First-principles data

tetragonal P4mm BaTiO$_{3}$(001) ferroelectric capacitor with Pt(001) electrodes under short-circuit boundary conditions, 17 cation planes thick, ending in TiO2, fcc Pt strained to fit the film, abrupt single-domain model, with Al in place of all the outermost cations at its top interface, polarized toward the top interface, reached by spontaneous reversal from the opposite polarity, planes counted from the interface that the polarization points away from by r2SCAN+rVV10 (remark: not checked against measurements) => local density of states at the Fermi energy in cation plane 1 0.12 per eV per cation, local density of states at the Fermi energy in cation plane 2 0.0082 per eV per cation, local density of states at the Fermi energy in cation plane 3 0.011 per eV per cation, local density of states at the Fermi energy in cation plane 4 0.00024 per eV per cation, local density of states at the Fermi energy in cation plane 5 0.0011 per eV per cation, local density of states at the Fermi energy in cation plane 6 1.5e-05 per eV per cation
α-Al2O3 (R-3c), Zn on Al's site next to a vacancy of O, charge 0, spin 1/2, about C1 symmetry, nucleus: Al with 5 O at 1.79 to 1.98 Å, 2.79 Å from the atom with the most spin by DD-PBE0 on HSE06 geometries (remark: the isotropic part lacks core polarization) => isotropic component of the aluminum-27 hyperfine interaction 21.5 MHz, ²⁷Al dipolar hyperfine coupling b (A$_{∥}$ = a$_{iso}$ + 2b) 4.96 MHz
clean wurtzite ZnO(10-10) surface, ligand transfer O* + WOF4 → O-WOF3* + F*, which hands F to a top Zn atom (originally bonded to 3 O), 1.34 nm² slab cell by rev-vdW-DF2//r2SCAN+rVV10 (remark: not checked against measurements) => adsorption energy of the unreacted molecule (negative = exothermic) -2.11 eV, reaction energy from the separated reactants to the product -1.67 eV, best-site reaction energy, ΔE$_{r}$, with the separated reactants as the zero of energy -1.79 eV
Si(111), with one H on each top Si atom, etch step (*Si)2Si(OH)2 + OH(g) → (*Si)Si(OH)3 + *Si• (OH• breaking the Si-Si back bond; once the site has reacted with 1 H2O), 1.15 nm² cell by RPBE//r2SCAN+rVV10 (remark: not checked against measurements; its electronic state is in doubt) => best-site reaction energy, ΔE$_{r}$, with the separated reactants as the zero of energy -2.54 eV
α-cristobalite SiO$_{2}$(101) at a single-silanol coverage of 4.9 groups/nm², etch step (*CH2)2(*O)SiF + HF(g) + NH3(g) → (*CH2)2SiF2 + *OH + NH3(g) (HF breaking the Si-O back bond, with NH3 as the proton's relay; CH2 in place of two of the site's O neighbours), A$_{cell}$ = 1.63 nm² by transition-state theory on rev-vdW-DF2//r2SCAN+rVV10 (remark: r2SCAN+rVV10 missed its lab check on barriers) => log base 10 of the per-second reaction rate constant of the adsorbed species at 25 °C -19.0, log base 10 of the per-second reaction rate constant of the adsorbed species at 250 °C -6.4, log base 10 of the per-second reaction rate constant of the adsorbed species at 600 °C 0.3
lone Zr adatom on stepped Ru(0001) at the B step (triangular microfacet) by transition-state theory on RPBE with PBEsol's prefactor (remark: the same calculation in r2SCAN+rVV10 missed its lab check on barriers) => per-path rate constant for interlayer hopping down the step at 25 °C 0.0047 s⁻¹, per-path rate constant for interlayer hopping down the step at 100 °C 4.2 s⁻¹, per-path rate constant for interlayer hopping down the step at 250 °C 9800 s⁻¹, per-path rate constant for interlayer hopping down the step at 400 °C 720000 s⁻¹
AlN, layered hexagonal, buckling suppressed by constraint, cation-site dopants Mg (8.33%) and Zr (8.33%), in-plane cell vectors of the wurtzite phase's (0001) plane scaled by +2% biaxial strain, one special quasi-random Al$_{40}$Mg$_{4}$Zr$_{4}$N$_{48}$ cell by r2SCAN+rVV10 => mean net Bader charge of Al 2.52 e, mean net Bader charge of Mg 1.70 e, mean net Bader charge of Zr 2.30 e, mean net Bader charge of N -2.44 e
rhombohedral LaAlO$_{3}$, point defect $\mathrm{Fe_{Al}}$, ground-state configuration in each charge state by r²SCAN (remark: the spin is unsure; not checked against measurements) => charge-state transition level (0/+) referenced to the VBM 1.04 eV
amorphous oxide of In and Ga in the atomic ratio 1:2, In atom (bonded to 6 O at 2.14 to 2.36 Å), no defects, quench #4 by r²SCAN (remark: such values missed their lab check, which had only other elements; a learned potential made the glass; the sign means little, as η is near 1) => ¹¹⁵In NMR quadrupolar coupling parameter C_Q 97 MHz, electric field gradient asymmetry parameter 0.96
gas-phase protolysis Co(tmeda)Cl2 + (CH3)2NNH2 → Co(CH3N(CH3)NH)(tmeda)Cl + HCl, tmeda: tetramethylethylenediamine by ωB97X-D3(BJ) => length of the newly formed H–Cl bond in the second product 1.28 Å, H–Cl Mayer bond order in the second product (new bond) 0.99
formation of cyclo[C(CCH$_{3}$)CHCHCHCH]* and H* from cyclo[C(CHCH$_{3}$)CHCHCHCH]* on the CoSi$_{2}$(110) facet with Co/Si termination by r2SCAN+rVV10//rev-vdW-DF2 (remark: not checked against measurements; the surface itself rearranges) => ΔE$_{rxn}$ (species adsorbed separately) -0.06 eV
isolated ZnO(10-10) slab of 6 cation planes built from the P6_3mc wurtzite phase, bare 2×1 supercell of 34 Å² with 1 Ca substituting for Zn, dopants in the surface cation layer by one-shot HSE06 on r2SCAN+rVV10 orbitals and geometries (remark: not checked against measurements) => solution energy (taking up rock-salt CaO and giving off wurtzite ZnO) 0.126 eV per Ca
HfO$_{2}$ (Pca2$_{1}$), $\mathrm{Mg_{Hf}}$-$\mathrm{N_{O}}$, charge +2, at a 3-fold site of O, C1 symmetry, local vibrational mode: the 2nd highest of 2, an asymmetric O-N-O stretch by RPBE at r2SCAN's lattice (remark: its lab check passed, but had no case like this) => harmonic wavenumber 892 cm-1
stack of HfO$_{2}$ (monoclinic, (010) orientation) between TiN(001) electrodes with its oxygen content raised by 3.7 atoms/nm², N atom (bonded to 5 Ti at 2.09 to 2.27 Å and 1 La at 2.87 Å; bonded to the added La; in the electrode's outer plane) at La on Hf's site (2.8 Å into the monoclinic HfO2(010) from the electrode's outer plane) in a stack by r2SCAN ΔSCF (remark: atoms' shifts narrowly missed their lab check; one small model of the interface) => N 1s CLS vs. the same atom with the defect absent 0.12 eV
the reaction SiH2CH2CHCH2* → SiHCH2CHCH2* + H* on Ni/Si-terminated NiSi(010) (axes b < a < c) by rev-vdW-DF2 (remark: this method missed its lab check) => energy barrier for the surface reaction from the adsorbed initial state 0.24 eV
O outdiffusion at Rh(211) (stepped surface), least strongly bound atom of the O adlayer (5.6 nm⁻², 4 per cell), from its lowest-energy site within 2.15 Å below the surface to its lowest-energy adsorption site, other adatoms remaining on the surface by rev-vdW-DF2 (remark: not checked against measurements) => effective barrier for the overall process, ZPE not included 0.45 eV, ΔE$_{ZPE}$ (transition state minus initial state) -0.04 eV, preexponential factor A at 300 °C 9.3e+12 s⁻¹